First-principles data

At the RPBE ΔSCF on r²SCAN+rVV10 geometries level, a surface Ir atom (bonded to 9 Ir, and to 2 C and Co of the adsorbate; 0.2 Å above the adsorbate-free surface's top heavy atom) beside intact adsorbed CoCp2 on bare Ir(111) surface (coverage 0.98 per nm²) (remark: its lab check passed, but had no case like this; partly dissociated, with a bond stretched by over 18%) shows a BE(Ir 4f7/2) relative to the Fermi edge with single-line experimental calibration of 60.61 eV and an Ir 4f7/2 core-level shift with respect to the substrate line of -0.19 eV.